Computed values

PBEsol on r2SCAN geometries run on reconstructed m-HfO2(001) (initially bare) with 11.4 O→S substitutions per nm², recoil ejection of S from the surface, S bonded to 6 Hf atoms of the slab and 1.84 Å lower than the highest atom, initial velocity along the outward normal, 1.06 nm² supercell, T = 0 K (remark: not checked against measurements) finished: energy cost of removing a neutral sulfur atom with all atomic positions fixed = 6.85 eV
PBEsol on r2SCAN geometries run on initially adsorbate-free Al(111) slab with O added at an areal density of 21.8 nm⁻², recoil ejection of O from the surface, momentum imparted along the outward normal to the topmost atom, O, held to the surface by 3 O-Al bonds, 0.83 nm² surface cell at 0 K (remark: the same calculation in r2SCAN missed its lab check on differences between elements' cohesive energies) finished: energy cost of removing a neutral oxygen atom with all atomic positions fixed = 9.68 eV
RPBE on r2SCAN geometries run on initially adsorbate-free Mo(100) slab with N added at an areal density of 10.1 nm⁻², recoil ejection of N from the surface, momentum imparted along the outward normal to the topmost atom, N, held to the surface by 5 N-Mo bonds, 0.79 nm² surface cell at 0 K (remark: the same calculation in r2SCAN missed its lab check on differences between elements' cohesive energies) finished: energy cost of removing a neutral nitrogen atom with all atomic positions fixed = 7.03 eV
RPBE on r2SCAN geometries run on non-crystalline Al2O3 with OH, rearranged, then with 5.4 chlorine per nm² replacing OH, recoil ejection of AlCl from the surface, kick along the outward normal to the group fragment of 1 Al and 1 Cl as a whole with ligands that it shared with its neighbours, which has 3 Al-O and 1 Cl-Al bonds to the surface and whose Al lies 3.80 Å below the highest atom, 1.11 nm² cell at 0 K (remark: not checked against measurements; a learned potential made the glass) finished: frozen-atom removal energy (to take neutral fragment of 1 Al and 1 Cl far away with every atom frozen) = 10.20 eV
HSE06 on r2SCAN geometries run on α-cristobalite SiO2(101) with 4.9 × 10¹⁴ F atoms/cm², recoil ejection of Si from the surface, Si bonded to 4 O atoms of the slab and 2.44 Å lower than the highest atom, initial velocity along the outward normal, 1.63 nm² supercell, T = 0 K (remark: not checked against measurements) finished: energy cost of removing a neutral silicon atom with all atomic positions fixed = 21.54 eV